Computed values

Rh3PO7 [No. 160], lattice parameters set to Co3PO7 values / TM / average DOS within approximately ±0.4 eV of the Fermi level 0.398 states/eV per atom
Al6N3As2Sb [No. 8], lattice parameters set to Ga6N3As2Sb values / PBEsol / average DOS within approximately ±0.4 eV of the Fermi level 0.124 states/eV per atom